rutile TiO2 with 2 Y_Ti and 1 V_O per 8-f.u. cell, coherent (110) epitaxy on RuO2, most stable of the configurations tested, Cm, axes in the ideal rutile setting with a ≤ b by LDA (remark: the same calculation in r2SCAN+rVV10 missed its lab check; the rutile cell is partly reconstructed; for one orientation of the dopants; the cell is polar, so this may be a frozen ferroelectric's response; r2SCAN+rVV10 missed a lab check of how strain shifts anatase's soft mode; undoped rutile TiO2 comes out much too soft) → soft-mode frequency along the a axis 149 cm-1, polar soft-mode frequency ω_SM along b 136 cm-1, wavenumber of the soft transverse optical phonon polarised along c 63 cm-1, soft-mode fraction of the ionic dielectric constant along a 0.15, soft-mode fraction of the ionic dielectric constant along b 0.13, Δε_soft/ε_ion along c 0.37
perovskite modification of SrZrO3, (001) thin film at a biaxial misfit strain of +2%, Pnma symmetry, a ≤ b in pseudocubic notation by GGA-PBEsol (remark: the same calculation in r2SCAN+rVV10 missed its lab check; r2SCAN+rVV10 missed a lab check of how strain shifts anatase's soft mode) → soft-mode frequency along the a axis 115 cm-1, polar soft-mode frequency ω_SM along b 115 cm-1, wavenumber of the soft transverse optical phonon polarised along c 109 cm-1, soft-mode fraction of the ionic dielectric constant along a 0.32, soft-mode fraction of the ionic dielectric constant along b 0.32, Δε_soft/ε_ion along c 0.17
rutile TiO2 with 1 Ca_Ti and 2 H_i per 8-f.u. cell, most stable ordering identified (Cm), optimized at zero stress, undistorted rutile axes labeled so that a ≤ b by LDA (remark: the same calculation in r2SCAN+rVV10 missed its lab check; undoped rutile TiO2 comes out much too soft) → soft-mode frequency along the a axis 196 cm-1, polar soft-mode frequency ω_SM along b 170 cm-1, wavenumber of the soft transverse optical phonon polarised along c 242 cm-1, soft-mode fraction of the ionic dielectric constant along a 0.50, soft-mode fraction of the ionic dielectric constant along b 0.21, Δε_soft/ε_ion along c 0.30
perovskite SrTiO3 with 1 Hf for Ti in 8 formula units, stress-free, space group R3, pseudocubic axes a ≤ b ≤ c by LDA (remark: the same calculation in r2SCAN+rVV10 missed its lab check; the cell is polar, so this may be a frozen ferroelectric's response; omits the quantum motion that keeps real SrTiO3 non-polar) → soft-mode frequency along the a axis 152 cm-1, polar soft-mode frequency ω_SM along b 152 cm-1, wavenumber of the soft transverse optical phonon polarised along c 152 cm-1, soft-mode fraction of the ionic dielectric constant along a 0.14, soft-mode fraction of the ionic dielectric constant along b 0.14, Δε_soft/ε_ion along c 0.14
perovskite modification of BaSnO3, (001) film at +2% biaxial strain, space group Fmmm, pseudocubic axes a ≤ b by GGA-PBEsol (remark: the same calculation in r2SCAN+rVV10 missed its lab check; its symmetry isn't settled; r2SCAN+rVV10 missed a lab check of how strain shifts anatase's soft mode) → soft-mode frequency along the a axis 122 cm-1, polar soft-mode frequency ω_SM along b 117 cm-1, wavenumber of the soft transverse optical phonon polarised along c 117 cm-1
perovskite modification of SrHfO3, Pnma, stress-free, axes a_pc ≤ b_pc ≤ c_pc by GGA-PBEsol (remark: the same calculation in r2SCAN+rVV10 missed its lab check) → soft-mode frequency along the a axis 123 cm-1, polar soft-mode frequency ω_SM along b 132 cm-1, wavenumber of the soft transverse optical phonon polarised along c 132 cm-1, soft-mode fraction of the ionic dielectric constant along a 0.26, soft-mode fraction of the ionic dielectric constant along b 0.11, Δε_soft/ε_ion along c 0.11
Ti- and O-deficient SrTiO3 perovskite (1 V_Ti and 2 V_O in 4 formula units), most favorable arrangement found, cell and ions relaxed, space group Cm (No. 8), referred to pseudo-cubic axes a ≤ b ≤ c by LDA (remark: the same calculation in r2SCAN+rVV10 missed its lab check; functionals disagree on whether it's polar; the cell is polar, so this may be a frozen ferroelectric's response; omits the quantum motion that keeps real SrTiO3 non-polar) → soft-mode frequency along the a axis 163 cm-1, polar soft-mode frequency ω_SM along b 171 cm-1, wavenumber of the soft transverse optical phonon polarised along c 62 cm-1, soft-mode fraction of the ionic dielectric constant along a 0.17, soft-mode fraction of the ionic dielectric constant along b 0.22, Δε_soft/ε_ion along c 0.49
MgO in the rock-salt structure, (111) film clamped to the lattice of NbN, space group R-3m, pseudocubic axes a ≤ b ≤ c by LDA (remark: the same calculation in r2SCAN+rVV10 missed its lab check; r2SCAN+rVV10 missed a lab check of how strain shifts anatase's soft mode) → soft-mode frequency along the a axis 338 cm-1, polar soft-mode frequency ω_SM along b 338 cm-1, wavenumber of the soft transverse optical phonon polarised along c 338 cm-1, soft-mode fraction of the ionic dielectric constant along a 0.32, soft-mode fraction of the ionic dielectric constant along b 0.32, Δε_soft/ε_ion along c 0.32